Q: What does HSEsol give for Cd5S2Se2Te in P1 (Cm order with 47% unlike pairs) (remark: doubtful: it includes the strain energy of another functional's geometry)?
A: The total-energy difference E − E(ordered C2/m) is 0.430 meV per atom.

Task: estimate the RPA@r2SCAN result for Ti₃B₂O in Immm, No. 71.
Answer: total-energy difference E − E(ordered C2/m) -23.50 meV per atom

Q: What does WC give for the yttrium tin telluride Y₂SnTe₄ in P1, No. 1 (P1-ordered) (remark: doubtful: it includes the strain energy of another functional's geometry)?
A: The total-energy difference E − E(ordered C2/m) is 1.547 meV per atom.

Q: What does MS-B86bl give for the lead tin telluride PbSnTe₂ in P2/m, No. 10 (remark: doubtful: it includes the strain energy of another functional's geometry)?
A: The total-energy difference E − E(ordered C2/m) is 2.959 meV per atom.